hexagonal Cu$_5$Al in P$\bar{6}$2m, (10$\bar{1}$0) surface plane, 15.3 Å thick film by r2SCAN+D4 → DOS near E$_F$ (about ±0.2 eV) 0.332 states/eV per atom
tetragonal Co$_2$PtNi in P4/mmm, $\mathrm{Co_{Pt}}^{0}$, 32 atoms/cell by r2SCAN → mean radial displacement of the defect's first coordination shell (positive outward) -0.056 angstrom, largest displacement of a host atom 0.069 angstrom